Formula & Symmetry & System & Functional & Result \\
\hline
LiCu2F5 & Cmcm & +2.4% uniaxial strain along [001], other dimensions held & DFT (PBEsol) & ⟨d$_{NN}$⟩ 1.924 Å; minimum distance from F to its nearest neighbors 1.899 Å; d$_{max}$ from F to its first coordination shell 2.147 Å \\
C$_{2}$SiTi & P3m1, No. 156 & under biaxial strain of +1.6% in the (0001) plane, other dimensions fixed & DFT (PBEsol) & ⟨d$_{NN}$⟩ 1.937 Å; minimum distance from Ti to its nearest neighbors 1.988 Å; d$_{max}$ from Ti to its first coordination shell 2.105 Å \\
A15 SbTi$_{3}$ & - & -2.4% strain along the [001] axis, no transverse cell relaxation & DFT (PBE) & ⟨d$_{NN}$⟩ 2.644 Å; minimum distance from Sb to its nearest neighbors 2.867 Å; d$_{max}$ from Sb to its first coordination shell 2.910 Å \\
lithium manganese vanadium oxide (Li$_{2}$MnV$_{3}$O$_{8}$) & R3m, No. 160 & -1.5% strain along the [0001] axis, no transverse cell relaxation & DFT (PBE) & ⟨d$_{NN}$⟩ 1.938 Å; minimum distance from V to its nearest neighbors 1.893 Å; d$_{max}$ from V to its first coordination shell 2.060 Å \\